monoclinic hafnium oxide, oxygen divacancy (V$_\text{O}$–V$_\text{O}$), charge -2, on the O site with 4 Hf at 2.14 to 2.25 Å, atom: Hf with 5 O at 2.07 to 2.33 Å, 2.0 Å from the defect by r²SCAN ΔSCF (remark: such values missed their lab check, which had only other elements; the ground state's spin is unsure; the frozen core may make Hf's shifts 10 to 20% too large) → core-level Hf 4f binding-energy shift (relative to the perfect crystal) -2.43 eV, initial-state part of the Hf 4f shift (relative to the perfect crystal) -1.48 eV, final-state (screening) part of the Hf 4f shift (relative to the perfect crystal) -0.95 eV
amorphous SiO$_2$ with a monoclinic HfO$_2$(001) overlayer, added Hf atom (bonded to 6 O at 1.96 to 2.55 Å; 1.0 Å into the amorphous SiO2 from the interface) at interstitial Hf (charge +2; 1.0 Å into the amorphous SiO2 from the interface) in a stack by PBEsol ΔSCF on HSE06 geometries (remark: atoms' shifts narrowly missed their lab check; one small model of the interface; includes a wider rearrangement of the stack; atoms move off their sites; the frozen core made Hf's shifts 21% too large in test molecules; includes this model's interface dipole) → core-level Hf 4f binding-energy shift (relative to the mean line inside the monoclinic HfO2 without the defect) 1.14 eV, initial-state part of the Hf 4f shift (relative to the mean line inside the monoclinic HfO2 without the defect) 0.96 eV, final-state (screening) part of the Hf 4f shift (relative to the mean line inside the monoclinic HfO2 without the defect) 0.18 eV